crystal	symmetry	case	method	remark	formation energy [eV]
Ge4Si11C	Cm	neutral vacancy on the Si sublattice (V_Si) (site 4 of 11), supercell size: 32 atoms, reference: pure elements	HSE06	doubtful: it includes the strain energy of another functional's geometry	3.16